DFT (r2SCAN) predicts that the Σ7(321)[-111] symmetric tilt GB of CsCl-type NiAl with Ru replacing Al (solute coverage of 1.09 nm⁻²) (remark: not checked against measurements) has a segregation energy from the same sort of site in bulk NiAl (negative if bound) (most stable site) of -0.62 eV.